DFT results

At the transition-state theory on optB88-vdW//r2SCAN+rVV10 (no better than guessing on published processes) level, the initial uptake of HfCl4 after the inhibitor benzenethiol (100 Pa; a full layer wherever it stays) on clean (110) surface of tungsten in comparison with amorphous SiO₂ bearing 4.1 OH per square nanometer (precursor pressure at the surface 10 Pa) (remark: r2SCAN+rVV10 missed its lab check on sticking probabilities; first steps on ideal surfaces, not a film's selectivity; one patch of a glass that a learned potential made; the limits are for a further step that takes 1 s or no time; the slab has a lower form; this approach missed its lab check on selectivity; uptake on W(110) may be too high) shows a minimum log10 ratio of the uptake rate on W(110) to that on SiO₂ at 150 °C of -6.9, a minimum log10 ratio of the uptake rate on W(110) to that on SiO₂ at 250 °C of -9.0, a minimum log10 ratio of the uptake rate on W(110) to that on SiO₂ at 350 °C of -10.3, an upper limit of the common logarithm of the uptake rate on W(110) divided by that on SiO₂, 150 °C of 0.0, an upper limit of the common logarithm of the uptake rate on W(110) divided by that on SiO₂, 250 °C of 0.0 and an upper limit of the common logarithm of the uptake rate on W(110) divided by that on SiO₂, 350 °C of 0.1.